PBEsol run on cubic Br6CsKU (space group F-43m) finished: formation energy = -1.7 eV atom⁻¹
vdW-DF2 run on tetragonal As4BeMgSn2 (space group I-4) (remark: doubtful: it includes the strain energy of another functional's geometry) finished: formation energy = -0.2 eV atom⁻¹
r2SCAN+D3(BJ) run on orthorhombic Nb10O3Se (space group Amm2) finished: formation energy = -0.9 eV atom⁻¹
PET-MAD-S 1.6 (machine-learned potential) run on KAg3ClF5 (space group Pm) finished: formation energy = -1.5 eV atom⁻¹
PBEsol run on orthorhombic Al4Ga2Sr (space group Pmm2) finished: formation energy = -0.1 eV atom⁻¹
PBEsol run on cubic Ba6MgO2Pb (space group Fm-3m) finished: formation energy = -1.2 eV atom⁻¹
r2SCAN+D3(BJ)-ATM run on Hf4ZrSTe9 (space group Cm) finished: formation energy = -1.1 eV atom⁻¹
optB88-vdW run on tetragonal Al2Ba12Zn (space group I4/m) (remark: doubtful: it includes the strain energy of another functional's geometry) finished: formation energy = 0.0 eV atom⁻¹
r2SCAN+rVV10 run on monoclinic MgRb2Se4Zn2 (space group C2/m) finished: formation energy = -1.2 eV atom⁻¹
HSE06 run on rhombohedral F6MoSr (space group R-3) finished: formation energy = -3.2 eV atom⁻¹
r²SCAN run on monoclinic La3O3Sb (space group C2/m) finished: formation energy = -3.1 eV atom⁻¹
HSE06 run on monoclinic AsSnTe3 (space group P21/m) (remark: doubtful: it includes the strain energy of another functional's geometry) finished: formation energy = -0.1 eV atom⁻¹